Calculated properties

Task: estimate the r2SCAN result for Pd4SeS7 in R3 (remark: doubtful: it includes the strain energy of another functional's geometry).
Answer: enthalpy of mixing ΔH_mix from the Pa-3 end members PdSe2 and PdS2 8.551 meV per atom